Simulation summary

[r2SCAN] Sc3Mg2Al (P4/mmm): DOS(E_F) = 0.61 per eV per atom
[r2SCAN] HfNb8 (C2/m): second-order elastic constant C44 = 9.3 GPa, second-order elastic constant C55 = 27.8 GPa, second-order elastic constant C66 = 18.9 GPa, second-order elastic constant C15 = 22.2 GPa, second-order elastic constant C25 = 0.0 GPa, second-order elastic constant C35 = -19.7 GPa
[r2SCAN] CaMg5Se6 (C2/m): n-type DOS effective mass = 0.61 m₀, N_c at room temperature = 1.2e+19 cm^-3, energy difference between the first and second conduction bands = 0.81 eV, m_h = 0.94 m₀, density-of-states mass m_d* for holes = 1.8 m₀, 300 K effective density of valence-band states N_V = 6e+19 cm^-3
[r2SCAN] Ca2Zn3Ga5 (P-4m2): Ca-site V_zz = 1.24 ×10²¹ V/m², Ca quadrupolar asymmetry parameter η_Q = 0.46, absolute value of eQV_zz/h at the calcium nucleus = 1.23 MHz, highest-frequency Ca NQR line = 0.257 MHz